First-principles data

formula	symmetry	theory	remark	result
Ag3Bi	Pmm2	DFT (PBEsol)	without LO-TO splitting	highest zone-center phonon 143 cm-1
HfZrTiN3	P3m1	SCAN	doubtful: it includes the strain energy of another functional's geometry	formation energy -1.96 eV/atom
Rb2KTaO8	I-42m	HSE06@PBE	-	calculated smallest direct gap 5.732 eV
ordered Ti0.5Zr0.5C	P4/nmm	r2SCAN meta-GGA	doubtful	density of states within about 0.2 eV of the Fermi level 0.131 states/eV per atom